{"compound": "C10H17Br2N3", "space_group": "P21", "method": "r2SCAN+rVV10", "per-atom electron population of the occupied Br(4p) states": 5.7, "centre of gravity of the occupied Br 4p states with respect to the top of the valence band [eV]": -0.46}
{"compound": "La4CoIn intermetallic", "space_group": "C2/m", "method": "DFT-r2SCAN", "per-atom electron population of the occupied La(5d) states": 2.3, "occupied La 5d band centre relative to EF [eV]": -1.38, "per-atom electron population of the occupied La(4f) states": 0.2, "occupied La 4f band centre relative to EF [eV]": -1.16, "per-atom electron population of the occupied Co(3d) states": 7.9, "occupied Co 3d band centre relative to EF [eV]": -1.89}
{"compound": "MoRu2 intermetallic", "space_group": "C2/m", "method": "DFT-r2SCAN", "per-atom electron population of the occupied Mo(4d) states": 5.1, "occupied Mo 4d band centre relative to EF [eV]": -2.78, "per-atom electron population of the occupied Ru(4d) states": 7.2, "occupied Ru 4d band centre relative to EF [eV]": -3.00}
{"compound": "EuOsRhB2", "space_group": "F222", "method": "DFT-r2SCAN", "per-atom electron population of the occupied Eu(5d) states": 1.6, "occupied Eu 5d band centre relative to EF [eV]": -3.32, "per-atom electron population of the occupied Eu(4f) states": 6.7, "occupied Eu 4f band centre relative to EF [eV]": -0.35, "per-atom electron population of the occupied Os(5d) states": 6.9, "occupied Os 5d band centre relative to EF [eV]": -3.02}
{"compound": "lanthanum rhodium antimonide LaRh2Sb", "space_group": "Pnma", "method": "DFT-r2SCAN", "per-atom electron population of the occupied La(5d) states": 2.1, "occupied La 5d band centre relative to EF [eV]": -2.48, "per-atom electron population of the occupied La(4f) states": 0.2, "occupied La 4f band centre relative to EF [eV]": -1.67, "per-atom electron population of the occupied Rh(4d) states": 8.5, "occupied Rh 4d band centre relative to EF [eV]": -2.12}
{"compound": "lanthanum gold aluminum silicide La2AuAl6Si4", "space_group": "R-3m", "method": "DFT-r2SCAN", "per-atom electron population of the occupied La(5d) states": 2.2, "occupied La 5d band centre relative to EF [eV]": -2.76, "per-atom electron population of the occupied La(4f) states": 0.2, "occupied La 4f band centre relative to EF [eV]": -2.00, "per-atom electron population of the occupied Au(5d) states": 9.5, "occupied Au 5d band centre relative to EF [eV]": -6.76}
{"compound": "Cs2SBr6", "space_group": "Fm-3m", "method": "r2SCAN+rVV10", "per-atom electron population of the occupied Cs(5p) states": 6.0, "centre of gravity of the occupied Cs 5p states with respect to the top of the valence band [eV]": -6.38, "per-atom electron population of the occupied S(3p) states": 3.4, "per-atom electron population of the occupied Br(4p) states": 5.4, "centre of gravity of the occupied Br 4p states with respect to the top of the valence band [eV]": -1.22}
{"compound": "Pt9AgZn2 intermetallic", "space_group": "P4/mmm", "method": "DFT-r2SCAN", "per-atom electron population of the occupied Pt(5d) states": 9.0, "occupied Pt 5d band centre relative to EF [eV]": -3.28, "per-atom electron population of the occupied Ag(4d) states": 9.8, "occupied Ag 4d band centre relative to EF [eV]": -4.64, "per-atom electron population of the occupied Zn(3d) states": 10, "occupied Zn 3d band centre relative to EF [eV]": -7.24}
{"compound": "cesium manganese indium chloride Cs2MnInCl6", "space_group": "R-3m", "method": "r2SCAN+U+rVV10", "per-atom electron population of the occupied Cs(5p) states": 6.0, "centre of gravity of the occupied Cs 5p states with respect to the top of the valence band [eV]": -8.49, "per-atom electron population of the occupied Mn(3d) states": 5.2, "centre of gravity of the occupied Mn 3d states with respect to the top of the valence band [eV]": -4.48, "per-atom electron population of the occupied In(5s) states": 1.4, "centre of gravity of the occupied In 5s states with respect to the top of the valence band [eV]": -4.08}
{"compound": "TaFe4In", "space_group": "F-43m", "method": "DFT-r2SCAN", "per-atom electron population of the occupied In(5p) states": 2.7, "occupied In 5p band centre relative to EF [eV]": -3.83}
{"compound": "C22H30O4S2Si2", "space_group": "P-1", "method": "r2SCAN+rVV10", "per-atom electron population of the occupied O(2p) states": 4.8, "centre of gravity of the occupied O 2p states with respect to the top of the valence band [eV]": -3.27, "per-atom electron population of the occupied S(3p) states": 1.7, "centre of gravity of the occupied S 3p states with respect to the top of the valence band [eV]": -6.96}
{"compound": "tantalum palladium telluride Ta4Pd3Te16", "space_group": "C2/m", "method": "r2SCAN+rVV10", "per-atom electron population of the occupied Te(5p) states": 4.1, "occupied Te 5p band centre relative to EF [eV]": -3.17}
{"compound": "rubidium potassium aluminum fluoride Rb2KAl3F12", "space_group": "R-3m", "method": "DFT-r2SCAN", "per-atom electron population of the occupied F(2p) states": 5.7, "centre of gravity of the occupied F 2p states with respect to the top of the valence band [eV]": -1.69}
{"compound": "Zr3Co2In2 intermetallic", "space_group": "Cmmm", "method": "DFT-r2SCAN", "per-atom electron population of the occupied In(5p) states": 2.3, "occupied In 5p band centre relative to EF [eV]": -2.73}
{"compound": "calcium manganese iron fluoride CaMnFeF6", "space_group": "P4_2nm", "method": "r2SCAN+U", "per-atom electron population of the occupied Mn(3d) states": 5.1, "centre of gravity of the occupied Mn 3d states with respect to the top of the valence band [eV]": -2.68, "per-atom electron population of the occupied Fe(3d) states": 6.1, "centre of gravity of the occupied Fe 3d states with respect to the top of the valence band [eV]": -3.36, "per-atom electron population of the occupied F(2p) states": 5.8, "centre of gravity of the occupied F 2p states with respect to the top of the valence band [eV]": -5.20}
{"compound": "magnesium iridium gallium silicide Mg2Ir5GaSi2", "space_group": "P4/mbm", "method": "DFT-r2SCAN", "per-atom electron population of the occupied Ir(5d) states": 8.3, "occupied Ir 5d band centre relative to EF [eV]": -3.05, "per-atom electron population of the occupied Ga(4s) states": 1.2, "occupied Ga 4s band centre relative to EF [eV]": -7.64, "per-atom electron population of the occupied Ga(4p) states": 2.4, "occupied Ga 4p band centre relative to EF [eV]": -4.16}
{"compound": "La2Mg2Zn15 intermetallic", "space_group": "R-3m", "method": "DFT-r2SCAN", "per-atom electron population of the occupied La(5d) states": 3.4, "occupied La 5d band centre relative to EF [eV]": -1.95, "per-atom electron population of the occupied La(4f) states": 0.2, "occupied La 4f band centre relative to EF [eV]": -1.44, "per-atom electron population of the occupied Zn(3d) states": 10, "occupied Zn 3d band centre relative to EF [eV]": -7.59}
{"compound": "iron gallium oxide Fe11Ga13O32", "space_group": "P-1", "method": "r2SCAN+U", "per-atom electron population of the occupied O(2p) states": 5.1, "centre of gravity of the occupied O 2p states with respect to the top of the valence band [eV]": -4.64}
{"compound": "Y5CuGa4 intermetallic", "space_group": "P4/mmm", "method": "DFT-r2SCAN", "per-atom electron population of the occupied Y(4d) states": 2.1, "occupied Y 4d band centre relative to EF [eV]": -2.19, "per-atom electron population of the occupied Cu(3d) states": 9.7, "occupied Cu 3d band centre relative to EF [eV]": -3.08, "per-atom electron population of the occupied Ga(4s) states": 1.2, "occupied Ga 4s band centre relative to EF [eV]": -6.50}
{"compound": "CaHfGe2O7", "space_group": "C2", "method": "DFT-r2SCAN", "per-atom electron population of the occupied Hf(5d) states": 1.7, "centre of gravity of the occupied Hf 5d states with respect to the top of the valence band [eV]": -2.90, "per-atom electron population of the occupied Ge(4s) states": 0.5, "centre of gravity of the occupied Ge 4s states with respect to the top of the valence band [eV]": -6.82, "per-atom electron population of the occupied Ge(4p) states": 1.0, "centre of gravity of the occupied Ge 4p states with respect to the top of the valence band [eV]": -3.73}
{"compound": "K2TlCuBr5", "space_group": "Cmc21", "method": "r2SCAN+U+rVV10", "per-atom electron population of the occupied K(3p) states": 6.0, "centre of gravity of the occupied K 3p states with respect to the top of the valence band [eV]": -12.83, "per-atom electron population of the occupied Tl(6s) states": 1.6, "centre of gravity of the occupied Tl 6s states with respect to the top of the valence band [eV]": -4.53, "per-atom electron population of the occupied Tl(6p) states": 1.1, "per-atom electron population of the occupied Cu(3d) states": 9.8}
{"compound": "RbC3O3N7", "space_group": "Pca2_1", "method": "DFT-r2SCAN", "per-atom electron population of the occupied Rb(4p) states": 6.0, "centre of gravity of the occupied Rb 4p states with respect to the top of the valence band [eV]": -8.27, "per-atom electron population of the occupied C(2p) states": 2.4, "centre of gravity of the occupied C 2p states with respect to the top of the valence band [eV]": -5.74, "per-atom electron population of the occupied O(2p) states": 4.1, "centre of gravity of the occupied O 2p states with respect to the top of the valence band [eV]": -4.24}
{"compound": "tantalum platinum silicide TaPtSi", "space_group": "P-62m", "method": "DFT-r2SCAN", "per-atom electron population of the occupied Ta(5d) states": 4.2, "occupied Ta 5d band centre relative to EF [eV]": -2.99, "per-atom electron population of the occupied Pt(5d) states": 8.9, "occupied Pt 5d band centre relative to EF [eV]": -4.97, "per-atom electron population of the occupied Si(3p) states": 3.0, "occupied Si 3p band centre relative to EF [eV]": -4.89}
{"compound": "MgNiCuGa intermetallic", "space_group": "F-43m", "method": "DFT-r2SCAN", "per-atom electron population of the occupied Ga(4p) states": 3.1, "occupied Ga 4p band centre relative to EF [eV]": -3.57}